Simulation summary

According to MS-B86bl, WFe₃Si₂ (space group P4/mmm) has an electronic density of states near the Fermi level (within about 0.4 eV) of 0.452 states/eV per atom. At the r²SCAN+SOC level, V₃Zn₆Al₂Ga (space group C2/m) (-1.5% biaxial strain in the (001) plane) shows an electronic density of states near the Fermi level (within about 0.4 eV) of 0.321 states/eV per atom, an energy difference ΔE with respect to the unstrained lattice of 5.885 meV per atom and a mean in-plane stress (negative in compression) of -4.796 GPa. According to N12-SX, Sc4PAsBiSb (space group P2/m) has an electronic density of states near the Fermi level (within about 0.4 eV) of 0.176 states/eV per atom. According to r²SCAN, Hf2TiZr6Ag3 (space group Cmmm) has an electronic density of states near the Fermi level (within about 0.4 eV) of 0.829 states/eV per atom. According to AM05, Au₄In₇Sb (space group P-43m) (remark: doubtful) has an electronic density of states near the Fermi level (within about 0.4 eV) of 0.300 states/eV per atom. At the r²SCAN level, Ni₃Au₃Pd₂ (space group C222) shows an electronic density of states near the Fermi level (within about 0.4 eV) of 0.797 states/eV per atom, a spin polarization P close to the Fermi level of -63.61 %, an ω_max(Γ) of the simulation cell of 216.7 cm⁻¹, a max. atomic spin moment ms of 0.944 Bohr magnetons and a ΔE_mix vs. I4/mmm Ni₃Pd and I4/mmm Au₃Pd of 92.46 meV per atom. According to DFT-LDA, B2 RuTi has an electronic density of states near the Fermi level (within about 0.4 eV) of 0.298 states/eV per atom. At the vdW-DF-cx level, TiNbSe (space group P4/nmm) shows an electronic density of states near the Fermi level (within about 0.4 eV) of 0.675 states/eV per atom. At the GGA-PBEsol level, Ta₂Ru (space group Fmmm) shows an electronic density of states near the Fermi level (within about 0.4 eV) of 0.797 states/eV per atom. At the rVV10 level, CrCo₄ (space group I4/m) (remark: doubtful) shows an electronic density of states near the Fermi level (within about 0.4 eV) of 1.479 states/eV per atom, a spin polarization P close to the Fermi level of -34.18 % and a max. atomic spin moment ms of 1.274 Bohr magnetons. According to r²SCAN+SOC, Ta3NbV2C6 (space group P4mm) has an electronic density of states near the Fermi level (within about 0.4 eV) of 0.436 states/eV per atom. According to MGGAC, V₄Mn₂Ir₅Ru (space group I4/mmm) has an electronic density of states near the Fermi level (within about 0.4 eV) of 0.833 states/eV per atom, a spin polarization P close to the Fermi level of 50.40 % and a max. atomic spin moment ms of 3.882 Bohr magnetons. At the r²SCAN level, W₃ZrTi₂N₆ (space group P4/mmm) shows an electronic density of states near the Fermi level (within about 0.4 eV) of 0.522 states/eV per atom. At the DFT-LDA level, ordered ZrMoAl₀.₇₅Ga₀.₂₅ (space group Amm2) (+2.4% biaxial strain in the (001) plane) shows an electronic density of states near the Fermi level (within about 0.4 eV) of 0.579 states/eV per atom. According to GGA-PBEsol, HfTi₅C₆ (space group P-3m1) has an electronic density of states near the Fermi level (within about 0.4 eV) of 0.161 states/eV per atom, a G_Hill of 186.1 GPa, a Hill-averaged Young's modulus of 451.4 GPa, an elastic tensor component C11 of 503.6 GPa, an elastic tensor component C12 of 136.3 GPa and an elastic tensor component C13 of 147.0 GPa. According to GGA-PBEsol, Ta3Pt (space group Pm-3n) has an electronic density of states near the Fermi level (within about 0.4 eV) of 0.996 states/eV per atom, a G_Hill of 104.3 GPa, a Hill-averaged Young's modulus of 273.7 GPa, an elastic tensor component C11 of 464.3 GPa, an elastic tensor component C12 of 131.9 GPa and an elastic tensor component C44 of 75.64 GPa.